Crystal & Space group & Theory & Coefficient of thermal expansion (CTE) in the a direction at 300 K [×10⁻⁶ K⁻¹] & Linear thermal expansion coefficient αb at 300 K [×10⁻⁶ K⁻¹] & c-axis CTE at 300 K [×10⁻⁶ K⁻¹] & observed \\
\hline
B24CMg2 & P-4n2, tetragonal & r2SCAN & 3.5 & 3.5 & 5.2 & - \\
CaFeO2 & P-421m & r2SCAN+U & 8.9 & 8.9 & 7.5 & - \\
rhombohedral perovskite GaLaO3 & - & r2SCAN & 6.2 & 6.2 & 15.8 & GaLaO3 (orthorhombic perovskite, Pnma): linear thermal expansion coefficient 10 10⁻⁶/K; GaLaO3 (orthorhombic, Pnma): linear thermal expansion coefficient 10.6 10⁻⁶/K (single crystal) \\
B9MgN & R-3m, rhombohedral & r2SCAN & 3.6 & 3.6 & 5.9 & - \\